First-principles data

crystal & space group & case & method & remark & result \\
\hline
Si-I & - & tin on a lattice site paired with a hydrogen interstitial (Sn$_{\mathrm{Si}}$–H$_{\mathrm{i}}$), M$_{tot}$ = 0 μ_B at q = +1, M$_{tot}$ = 1 μ_B at q = 0, metastable state at q = +1 & HISS & one charge is never the lowest (negative U); other motions may carry the capture; such barriers missed their lab check, and real ones can be far lower & electron capture barrier from Marcus theory (initial charge state +1) 1.60 eV \\
monoclinic HfO$_2$ & - & silver interstitial (Ag$_{\mathrm{i}}$), μ$_{tot}$(q = +2) = 1 μB, μ$_{tot}$(q = +1) = 0 μB & DD-r²SCAN & other motions may carry the capture; one vibration describes it poorly; such barriers missed their lab check, and real ones can be far lower & electron capture barrier from Marcus theory (initial charge state +2) 1.65 eV \\
low quartz (SiO$_2$) & - & boron on the silicon site paired with an oxygen-site vacancy (B$_{\mathrm{Si}}$–V$_{\mathrm{O}}$), M$_{tot}$ = 0 μ_B at q = +1, M$_{tot}$ = 1 μ_B at q = 0, metastable state at q = 0 & HSE06 & other motions may carry the capture; one vibration describes it poorly; from an extrapolated curve; such barriers missed their lab check, and real ones can be far lower & E$_b$ (Marcus), hole capture, q = 0 0.35 eV \\
β-Si3N4 & P63/m & As on Si's site, net spin 0 μB at charge -1 and 1 μB at charge -2 & r2SCAN & it has rearranged away from the named sites; one charge is never the lowest (negative U); the carrier changes its orbital on the way; such barriers missed their lab check, and real ones can be far lower & electron capture barrier from Marcus theory (initial charge state -1) 0.11 eV; classical hole capture barrier at charge -2 from the configuration coordinate diagram 2.33 eV; E$_b$ (Marcus), hole capture, q = -2 1.30 eV \\
4H-SiC & P6$_3$mc & oxygen on the carbon site paired with a silicon-site vacancy (O$_{\mathrm{C}}$–V$_{\mathrm{Si}}$), at the h site of C and the k site of Si, spin moment 1 μB in charge state +1 and 2 μB in charge state 0 & HISS & may be a broken-symmetry spin state; such barriers missed their lab check, and real ones can be far lower & electron capture barrier from Marcus theory (initial charge state +1) 2.40 eV; classical hole capture barrier at charge 0 from the configuration coordinate diagram 0.81 eV; E$_b$ (Marcus), hole capture, q = 0 1.00 eV \\